PBE0-D3(BJ)/SMD//B3LYP-D4 predicts that Ge(SiH₃)₃-H + H₂O₂ + F⁻ in water, oxidation at the Ge-H bond (cluster model of SiGe) (3 extra waters included explicitly, relative to the preassociated etchant at 1 M, single-step oxidation path) (remark: this method missed its lab check; the change with temperature is unreliable; B3LYP-D4 and ωB97M-V disagree, so the saddle may be misplaced; ωB97M-V's barriers for Ge and SiGe are far above those from measured etch rates) has a log10 of the Eyring rate constant per bond (s⁻¹) at 80 °C and 1 M preassociated etchant of -6.9.
r²SCAN-D4/SMD//B3LYP-D4 gives the oxidation by aqueous H₂O₂ of the Si–Si bond in silicon modeled as a Si(SiH₃)(OH)₂–SiH₃ cluster (microsolvated by 4 additional H2O, c(etchant) = 1 mol/L, oxidation in multiple steps) (remark: this method missed its lab check; the change with temperature is unreliable) a base-10 logarithm of the per-bond Eyring rate in s⁻¹ at 80 °C and an etchant concentration of 1 mol L⁻¹ of 2.5.
LC-ωPBE-D3(BJ)/SMD//B3LYP-D4 predicts that Sn–O bond cleavage in Sn(CH₃)(OH)₂-OSn(OH)₂CH₃ (tin-oxo photoresist cluster model) by H₃PO₄ in aqueous solution (explicit solvation by 3 further H2O, 1 mol dm⁻³ etchant, mechanism in which the metal first coordinates the new ligand) (remark: this method missed its lab check; the change with temperature is unreliable; a deeper minimum may come first, from which it would be higher; rough, as its top isn't a saddle; the metal has fewer neighbors than in many solids, so may react far more easily than its film; the metal may hold too few waters; ωB97M-V's barriers on metals are below measured ones; forms with a further bridge, which can be much lower, were left out) has a base-10 logarithm of the per-bond Eyring rate in s⁻¹ at 160 °C and an etchant concentration of 1 mol L⁻¹ of 9.8.
DLPNO-CCSD(T)/CBS//B3LYP-D4 plus ωB97M-V/SMD solvation predicts that the aqueous cleavage of the Si-H bond of SiH(GeH3)(OH)-H (a cluster model of SiGe) by HF2⁻ (3 further explicit waters, etchant at 1 mol/L, associative path) (remark: this method missed its lab check; the change with temperature is unreliable) has a base-10 logarithm of the per-bond Eyring rate in s⁻¹ at 80 °C and an etchant concentration of 1 mol L⁻¹ of 1.7.
LC-ωPBE-D3(BJ)/SMD//B3LYP-D4 gives the Ge–H bond of GeH₂(SiH₃)–H, a SiGe cluster model, cleaved by HF with H₃O⁺ in water (explicit solvation by 3 extra waters, 1 molar etchant in preassociated form, direct channel, not via an adduct) (remark: this method missed its lab check; the change with temperature is unreliable; ωB97M-V's barriers for Ge and SiGe are far above those from measured etch rates) a log10 of the Eyring rate constant per bond (s⁻¹) at 80 °C and 1 M preassociated etchant of -8.9.
PBE0-D3(BJ)/SMD//B3LYP-D4 predicts that the aqueous cleavage of the Si-N bond of Si(NHSiH3)2(OH)-NHSiH3 (a cluster model of silicon nitride) by H3PO4 with H3O⁺ (3 further explicit waters, etchant at 1 mol/L, its parts already together, associative path) (remark: this method missed its lab check; the change with temperature is unreliable; ωB97M-V's Si-N barriers are far below those from measured etch rates) has a log10 of the Eyring rate constant per bond (s⁻¹) at 80 °C and 1 M preassociated etchant of 4.4 and a log10 of the Eyring rate constant per bond (s⁻¹) at 160 °C and 1 M preassociated etchant of 4.0.
PBE0-D3(BJ)/SMD//B3LYP-D4 gives the aqueous cleavage of the Si-F bond of Si(SiH3)3-F (a cluster model of silicon after a halogen's etch) by water (1 further explicit water, in pure water, direct path with no adduct) (remark: this method missed its lab check; the change with temperature is unreliable) a base-10 logarithm of the per-bond Eyring rate (s⁻¹) in neat water at 80 °C of -2.8 and a base-10 logarithm of the per-bond Eyring rate (s⁻¹) in neat water at 160 °C of -1.3.
ωB97M-V/C-PCM//B3LYP-D4 predicts that the aqueous cleavage of the Si-O bond of Si(OH)₃-OB(OH)₂ (a cluster model of borosilicate glass) by two HF (explicit solvation by 3 extra waters, 1 molar etchant in preassociated form, associative channel) (remark: this method missed its lab check; the change with temperature is unreliable) has a log10 of the Eyring rate constant per bond (s⁻¹) at 80 °C and 1 M preassociated etchant of 1.1.
r²SCAN-D4/SMD//B3LYP-D4 predicts that Ge–Si bond cleavage in GeH₂(OH)-SiH₃ (SiGe cluster model) by HF₂⁻ and NH₄⁺ in aqueous solution (explicit solvation by 3 extra waters, 1 molar etchant in preassociated form, direct channel, not via an adduct) (remark: this method missed its lab check; the change with temperature is unreliable; ωB97M-V's barriers for Ge and SiGe are far above those from measured etch rates) has a log10 of the Eyring rate constant per bond (s⁻¹) at 80 °C and 1 M preassociated etchant of -9.7.
LC-ωPBE-D3(BJ)/SMD//B3LYP-D4 gives the aqueous cleavage of the Si-N bond of SiCl(OH)2-NHSiH3 (a cluster model of nitride with leftover Cl) by OH⁻ with N(CH3)4⁺ (3 further explicit waters, etchant at 1 mol/L, its parts already together, associative path) (remark: this method missed its lab check; the change with temperature is unreliable; ωB97M-V's Si-N barriers are far below those from measured etch rates) a log10 of the Eyring rate constant per bond (s⁻¹) at 80 °C and 1 M preassociated etchant of 2.4.
ωB97M-V/C-PCM//B3LYP-D4 predicts that the aqueous cleavage of the Y-O bond of Y(OH)F(H2O)-OY(OH)2(H2O) (a cluster model of Y2O3) by H3PO4 (3 further explicit waters, etchant at 1 mol/L, a path on which the metal first binds the new group) (remark: this method missed its lab check; the change with temperature is unreliable; the vibrations don't confirm a saddle; the metal has fewer neighbors than in many solids, so may react far more easily than its film; the metal may hold too few waters; ωB97M-V's barriers on metals are below measured ones; forms with a further bridge, which can be much lower, were left out) has a base-10 logarithm of the per-bond Eyring rate in s⁻¹ at 80 °C and an etchant concentration of 1 mol L⁻¹ of 2.4 and a base-10 logarithm of the per-bond Eyring rate in s⁻¹ at 160 °C and an etchant concentration of 1 mol L⁻¹ of 4.1.
PBE0-D3(BJ)/SMD//B3LYP-D4 gives the aqueous cleavage of the Si-Ge bond of Si(GeH3)(OH)2-GeH3 (a cluster model of SiGe) by OH⁻ (1 further explicit water, etchant at 1 mol/L, associative path) (remark: this method missed its lab check; the change with temperature is unreliable; with so few waters the barrier may be far off; ωB97M-V's barriers for Ge and SiGe are far above those from measured etch rates) a base-10 logarithm of the per-bond Eyring rate in s⁻¹ at 80 °C and an etchant concentration of 1 mol L⁻¹ of 4.3.
ωB97M-V/C-PCM//B3LYP-D4 predicts that Si–N bond cleavage in Si(CH₃)₃-NHSiH₃ (SiCN cluster model) by HO₂⁻ in aqueous solution with the anion's O–O bond left intact (extra explicit H2O: 3, etchant: 1 mol/L, pathway: direct, no adduct) (remark: this method missed its lab check; the change with temperature is unreliable; ωB97M-V's Si-N barriers are far below those from measured etch rates) has a base-10 logarithm of the per-bond Eyring rate in s⁻¹ at 80 °C and an etchant concentration of 1 mol L⁻¹ of -1.2.
PBE0-D3(BJ)/SMD//B3LYP-D4 gives the cleavage of the Ta–O bond by aqueous OH⁻ in the TaO(OH)₂-OTaO(OH)₂ cluster model of Ta₂O₅ (no added explicit waters, c(etchant) = 1 mol dm⁻³, via hydrolysis) (remark: this method missed its lab check; the change with temperature is unreliable; rough, as its top isn't a saddle; the metal has fewer neighbors than in many solids, so may react far more easily than its film; the metal may hold too few waters; with so few waters the barrier may be far off; ωB97M-V's barriers on metals are below measured ones; forms with a further bridge, which can be much lower, were left out) a base-10 logarithm of the per-bond Eyring rate in s⁻¹ at 80 °C and an etchant concentration of 1 mol L⁻¹ of 3.5.
PBE0-D3(BJ)/SMD//B3LYP-D4 gives the aqueous cleavage of the Si-O bond of Si(OH)3-OSi(OH)3 (a cluster model of SiO2) by H3PO4 (2 further explicit waters, etchant at 1 mol/L, associative path) (remark: this method missed its lab check; the change with temperature is unreliable) a base-10 logarithm of the per-bond Eyring rate in s⁻¹ at 80 °C and an etchant concentration of 1 mol L⁻¹ of 0.5 and a base-10 logarithm of the per-bond Eyring rate in s⁻¹ at 160 °C and an etchant concentration of 1 mol L⁻¹ of 0.9.
LC-ωPBE-D3(BJ)/SMD//B3LYP-D4 gives the aqueous cleavage of the Ge-Si bond of Ge(OH)-Si at a corner of a ten-atom cage cut from silicon and capped with H, as on a (111) face, with Si elsewhere (a cluster model of SiGe) by OH⁻ (3 further explicit waters, etchant at 1 mol/L, associative path) (remark: this method missed its lab check; the change with temperature is unreliable; ωB97M-V's barriers for Ge and SiGe are far above those from measured etch rates) a base-10 logarithm of the per-bond Eyring rate in s⁻¹ at 80 °C and an etchant concentration of 1 mol L⁻¹ of -5.3.
ωB97M-V/C-PCM//B3LYP-D4 predicts that the aqueous cleavage of the Ge-Ge bond of GeH2(OH)-GeH3 (a cluster model of germanium) by NH2O⁻ (3 further explicit waters, etchant at 1 mol/L, associative path) (remark: this method missed its lab check; the change with temperature is unreliable; ωB97M-V's barriers for Ge and SiGe are far above those from measured etch rates) has a base-10 logarithm of the per-bond Eyring rate in s⁻¹ at 80 °C and an etchant concentration of 1 mol L⁻¹ of 2.6.
r²SCAN-D4/SMD//B3LYP-D4 gives Si-C bond cleavage of the SiF₃-CH₂F cluster by the HF₂⁻ anion in aqueous solution (pristine or plasma-exposed low-k film model) (3 additional explicit water molecules, 1 M etchant, associative mechanism) (remark: this method missed its lab check; the change with temperature is unreliable) a base-10 logarithm of the per-bond Eyring rate in s⁻¹ at 80 °C and an etchant concentration of 1 mol L⁻¹ of 0.1.
LC-ωPBE-D3(BJ)/SMD//B3LYP-D4 predicts that the aqueous-phase reaction of GeH₃-OH with F⁻ that breaks the Ge–O bond (3 additional explicit water molecules, 1 M etchant, associative mechanism) (remark: this method missed its lab check; the change with temperature is unreliable; rough, as its top isn't a saddle) has a base-10 logarithm of the per-bond Eyring rate in s⁻¹ at 80 °C and an etchant concentration of 1 mol L⁻¹ of -2.0.
PBE0-D3(BJ)/SMD//B3LYP-D4 predicts that the aqueous H₂O₂ etch step on an oxidized Ti nitride surface (cluster TiF₃-NHTi(OH)₃, Ti-N bond broken, O-O bond kept) (explicit solvation by 3 further H2O, 1 mol dm⁻³ etchant, mechanism in which the metal first coordinates the new ligand) (remark: this method missed its lab check; the change with temperature is unreliable; the metal has fewer neighbors than in many solids, so may react far more easily than its film; the metal may hold too few waters; ωB97M-V's barriers on metals are below measured ones; forms with a further bridge, which can be much lower, were left out) has a base-10 logarithm of the per-bond Eyring rate in s⁻¹ at 80 °C and an etchant concentration of 1 mol L⁻¹ of 9.0.
ωB97M-V/C-PCM//B3LYP-D4 predicts that the aqueous cleavage of the Si-C bond of Si(OH)2F-CH2SiH3 (a cluster model of SiC or SiCO) by OH⁻ with N(CH3)4⁺ (explicit solvation by 3 extra waters, 1 molar etchant in preassociated form, associative channel) (remark: this method missed its lab check; the change with temperature is unreliable) has a log10 of the Eyring rate constant per bond (s⁻¹) at 80 °C and 1 M preassociated etchant of -3.6.
ωB97M-V/C-PCM//B3LYP-D4 predicts that the reaction of H₃O⁺(aq) with the CdS model cluster Cd(OH)(H₂O)₂-SH that hydrolyzes the Cd–S bond (hydrolysis reaction, 3 additional explicit waters, etchant concentration 1 mol/L) (remark: this method missed its lab check; the change with temperature is unreliable; the metal has fewer neighbors than in many solids, so may react far more easily than its film; the metal may hold too few waters; ωB97M-V's barriers on metals are below measured ones) has a base-10 logarithm of the per-bond Eyring rate in s⁻¹ at 80 °C and an etchant concentration of 1 mol L⁻¹ of 5.0 and a base-10 logarithm of the per-bond Eyring rate in s⁻¹ at 160 °C and an etchant concentration of 1 mol L⁻¹ of 6.5.
LC-ωPBE-D3(BJ)/SMD//B3LYP-D4 predicts that the aqueous cleavage of the Si-O bond of Si(OH)3-OAl(OH)2(H2O) (a cluster model of a silicate of Al) by acid hydrolysis with H3O⁺ (3 further explicit waters, etchant at 1 mol/L, associative path) (remark: this method missed its lab check; the change with temperature is unreliable; the metal has fewer neighbors than in many solids, so may react far more easily than its film; the metal may hold too few waters; forms with a further bridge, which can be much lower, were left out) has a base-10 logarithm of the per-bond Eyring rate in s⁻¹ at 80 °C and an etchant concentration of 1 mol L⁻¹ of 2.6 and a base-10 logarithm of the per-bond Eyring rate in s⁻¹ at 160 °C and an etchant concentration of 1 mol L⁻¹ of 3.4.
ωB97M-V/C-PCM//B3LYP-D4 gives the aqueous cleavage of the Si-C bond of Si(OH)F2-CH3 (a cluster model of a low-k organosilicate) by H3PO4 (3 further explicit waters, etchant at 1 mol/L, associative path) (remark: this method missed its lab check; the change with temperature is unreliable) a base-10 logarithm of the per-bond Eyring rate in s⁻¹ at 80 °C and an etchant concentration of 1 mol L⁻¹ of -14.0 and a base-10 logarithm of the per-bond Eyring rate in s⁻¹ at 160 °C and an etchant concentration of 1 mol L⁻¹ of -11.1.